Simulation summary

At the r²SCAN level, chromium on the silicon sublattice at the Si-core 90° Shockley partial dislocation in cubic carborundum (space group F4̄3m) (Burgers vector 1/6⟨112⟩, line along ⟨110⟩, glide plane (111), core structure: glide set, with the double-period reconstruction, one defect per 12.3 Å of line) (remark: this method missed its lab check in Si) shows a dislocation binding energy for a Fermi level 0.52 eV above the valence band maximum, positive if attractive of 1.26 eV and a dislocation binding energy for a Fermi level 1.72 eV above the valence band maximum, positive if attractive of 0.76 eV.